Calculations on Zr4Rh7Ga6 (Im-3m) with r²SCAN yield a real permittivity ε′ at 633 nm of 11 and an optical dielectric constant (imaginary part, 633 nm) of 25.

Calculations on YCo2Ga2 (P4/nmm) with r²SCAN yield a real permittivity ε′ at 633 nm of -6.6 and an optical dielectric constant (imaginary part, 633 nm) of 16.

Calculations on Y6Ru2Cu (Immm) with r²SCAN yield a real permittivity ε′ at 633 nm of -0.23 and an optical dielectric constant (imaginary part, 633 nm) of 22.

With r2SCAN+rVV10, we obtain for LaBiSb (Cmce) a real permittivity ε′ at 633 nm of 2.0 and an optical dielectric constant (imaginary part, 633 nm) of 12.

With r²SCAN, we obtain for SrZn4Si3 (P4/mmm) a real permittivity ε′ at 633 nm of 8.0 and an optical dielectric constant (imaginary part, 633 nm) of 27.

With r²SCAN, we obtain for Rh5Zn2GeB2 (P4/mbm) a real permittivity ε′ at 633 nm of 4.0 and an optical dielectric constant (imaginary part, 633 nm) of 20.

With r²SCAN, we obtain for Sc3TiTa3N8 (R-3m) a real permittivity ε′ at 633 nm of -3.4 and an optical dielectric constant (imaginary part, 633 nm) of 4.9.

With r²SCAN, we obtain for Ti3Nb3Al2 (Pmmm) a real permittivity ε′ at 633 nm of 0.30 and an optical dielectric constant (imaginary part, 633 nm) of 29.